Calculations on Sc2TeS2 (Immm, #71) with Boltzmann equation in r2SCAN+rVV10 yield a relative coherence contribution to the lattice thermal conductivity at room temperature (dispersion-corrected r2SCAN) of 2.34 %, a ratio of largest to smallest principal lattice thermal conductivity at room temperature from the phonon Boltzmann equation at the r²SCAN level of 1.72, a smallest principal value of the lattice thermal conductivity tensor at room temperature from the Boltzmann transport equation with r²SCAN of 4.66 W/mK, a r2SCAN+vdW average phonon linewidth-to-frequency ratio at room temperature of 3.3 % and an isotropic average of the lattice thermal conductivity tensor at room temperature (Boltzmann transport, r2SCAN meta-GGA) of 6.68 W/mK.

With r²SCAN, we obtain for the (210) surface of holmium orthoaluminate (Pm-3m, #221) (remark: perhaps lowered by a distortion) a surface energy per unit area of 1.50 J m-2.

Calculations on Sr3GeO (Pnma, #62) with r²SCAN yield a lattice thermal conductivity along the most conductive direction at room temperature (BTE, r2SCAN) of 2.08 W/mK.

With r²SCAN, we obtain for the (10-14) surface of Hf2ZrCo9 (R-3m, #166) a surface energy per unit area of 2.47 J m-2.

Calculations on the (011) surface of Y5Al2O2 (Imma, #74) with r²SCAN yield a surface energy per unit area of 0.98 J m-2.

Calculations on MgHgSi2P4 (I-4, #82) (temperature: 900, carriers: holes, doping: 19) with AMSET, without screening, in r2SCAN with spin-orbit coupling yield a hole mobility at 900 K (AMSET) of 7 cm²/Vs, an AMSET-predicted Seebeck coefficient α at n_h = 10¹⁹ cm⁻³ and T = 900 K of 591 μV K⁻¹ and an AMSET-calculated p-type power factor maximized over carrier concentration at 900 K of 27.6 μW/(cm K²).

Calculations on AlTi2O5 (C2/m) with r²SCAN yield a cell volume per atom of 10.8 Å^3/atom.

Calculations on V25O32 (P1) with r2SCAN+U yield a modulus of rigidity of 88 GPa and an elastic modulus (E) of 227 GPa.

Calculations on 3R-copper(I) aluminate with HSE06 yield a formation energy of -2.19 eV per atom.

Calculations on Cd2Zn2TeS3 (C2, #5) with r2SCAN's bands fitted to HSE06's (with spin-orbit coupling) yield an energy gap E_g of the band structure used, at the HSE06+SOC level of 2.07 eV.

Calculations on ScHfN2 (P4/mmm, #123) with r²SCAN yield a cell volume per atom of 11.4 Å^3/atom.

With r2SCAN+rVV10, we obtain for NdGaTe2 (P2_1/m, #11) a ρ of 6.90 g/cm3 and an E_compound − E_competing phases of 23 meV/atom.